## CaLi2O7Ta2 (#63)
r2SCAN meta-GGA results
remark: has imaginary modes; without LO-TO splitting
highest-frequency Γ mode without LO–TO splitting: 929 1/cm